DFT results

HSE06 gives InCaRbCl6 (P-31c) a calculated band-gap energy of 5.40 eV.